Within DFT (PBE), a nanosheet of ordered MoS0.5Se1.5 is found to have a lattice constant a of 3.284 Å, a lattice constant b of 5.684 Å, a mean distance to the nearest neighbour of 2.476 Å and a height between the outermost atoms of 3.391 Å.
As4C2CdGe (#187) was studied in DFT (PBEsol), where its density equals 6.422 g/cm³, its mean distance to the nearest neighbour equals 2.437 Å, its lattice constant a equals 3.032 Å, its lattice constant c equals 16.52 Å and its mean distance from the C site to its 3 nearest neighbours equals 1.958 Å.
Within PET-OMat-S (machine-learned potential), GeO4Te (#65) is found to have a shear modulus (Hill average) of 74.17 GPa, a Young's modulus (Hill average) of 193.0 GPa, a Poisson's ratio (Hill average) of 0.301, a longitudinal speed of sound in a polycrystal of 6.618 km/s, a transverse speed of sound in a polycrystal of 3.530 km/s and an elastic Debye temperature of 508.8 K.
Within DFT (PBEsol), a sheet of SbTe2 is found to have a mean distance to the nearest neighbour of 2.966 Å, a height between the outermost atoms of 3.693 Å, a lattice constant a of 4.020 Å and a mean distance from the Sb site to its 6 nearest neighbours of 2.966 Å.
Al2AsBi (#156) was studied in PET-OMat-S (machine-learned potential), where its shear modulus (Hill average) equals 26.21 GPa, its Young's modulus (Hill average) equals 66.57 GPa, its elastic constant C11 equals 83.25 GPa, its elastic constant C12 equals 32.19 GPa, its elastic constant C13 equals 26.21 GPa and its elastic constant C33 equals 99.02 GPa.
Within DFT (PBE), 2H AlCu3 martensite is found to have a density of states within about 0.2 eV of the Fermi level of 0.333 states/eV per atom.
Within PET-MAD-S 1.6 (machine-learned potential), N8Si3Zr3 (#174) (biaxially strained by +0.8% in the (0001) plane) is found to have a volume of 13.7 Å³/atom.
In the lab, WO3 (P21/c) shows a formation enthalpy of -201.45 kcal/mol (298 K, yellow form). monoclinic tungstia (#14) was studied in DFT (PBE), where its formation energy equals -2.17 eV/atom.
1T-hafnium(IV) sulfide was studied in DFT-LDA, where its elastic constant C33 equals 53.69 GPa, its elastic constant C44 equals 15.40 GPa and its Poisson's ratio (Hill average) equals 0.207.
N5NbTi4 (#166) (+0.8% strain applied along the [0001] axis) was studied in DFT (PBEsol), where its mean transverse strain equals -0.237 %.
Within DFT-LDA, SnGe3Se4 (Pm) is found to have an electron effective mass of 0.21 m_e.
Within DFT (PBE), Cr4Ge2Sm (#140) is found to have a formation energy of -0.08 eV/atom.
LaFeAl2O6 (I-42m) was studied in DFT (PBE) (remark: not the ground state), where its magnetic moment equals 0.50 μB/atom.
ordered Cd0.25Hg0.25Zn0.5S (#156) (under biaxial strain of +2.4% in the (0001) plane, other dimensions fixed) was studied in r2SCAN meta-GGA, where its computed band gap equals 1.14 eV.
Measurements on TiN (Fm-3m) find a Poisson's ratio of 0.25, a longitudinal speed of sound of 9.4 km/s (Brillouin scattering), a transverse speed of sound of 5.72 km/s (Brillouin scattering) and a Debye temperature of 636 K (B1, calorimetric, computed per mole of metal atoms only, low-temperature specific heat). Within AM05, rock-salt titanium(III) nitride (#225) is found to have a Poisson's ratio (Hill average) of 0.223, a longitudinal speed of sound in a polycrystal of 10.17 km/s, a transverse speed of sound in a polycrystal of 6.073 km/s and an elastic Debye temperature of 949.7 K.
TaNbAl6 (C2/m) was studied in DFT (PBEsol), where its lattice constant a equals 9.350 Å, its lattice constant b equals 3.825 Å, its lattice constant c equals 7.651 Å, its density equals 5.795 g/cm³, its mean distance to the nearest neighbour equals 2.703 Å and its β of the conventional cell equals 114.2 °.
HfN3NbZr (#107) (under biaxial strain of +1.6% in the (001) plane, other dimensions fixed) was studied in DFT (PBE), where its density of states within about 0.2 eV of the Fermi level equals 0.368 states/eV per atom, its energy relative to the unstrained cell equals 12.06 meV/atom and its mean in-plane stress, positive in tension equals 10.24 GPa.
Within DFT (PBEsol), ordered PdGe0.5Si0.5 (#31) (biaxially strained by +2% in the (100) plane) is found to have a volume of 15.3 Å³/atom.
Within DFT (PBE), Ag2NiSn (#6) is found to have a density of 9.330 g/cm³, a mean distance to the nearest neighbour of 2.672 Å, a lattice constant a of 5.590 Å, a lattice constant b of 4.476 Å, a lattice constant c of 5.638 Å and a β of the conventional cell of 97.27 °.
Within PW91, Ti2NbMoAl12 (Pmmm) (-1.5% biaxial strain in the (100) plane, other dimensions held) is found to have a computed band gap of 0.00 eV.
ordered Mo0.5W0.5Ru2Co (#187) (biaxially strained by +1% in the (0001) plane) was studied in DFT (PBE), where its volume equals 13.9 Å³/atom.
Within PET-MAD-S 1.6 (machine-learned potential), NbRh (#123) is found to have a formation energy of -0.45 eV/atom.
Within HSE06@PBE, CGe2O2 (#119) (under biaxial strain of -2.4% in the (001) plane, other dimensions fixed) is found to have a computed band gap of 2.91 eV.
Within PET-OMat-S (machine-learned potential), C3N3Nb2Zr4 (#164) (P-3m1 site ordering, fraction of unlike pairs = 17%) is found to have an energy relative to the P-3m1 order with 33% unlike pairs of 10.67 meV/atom.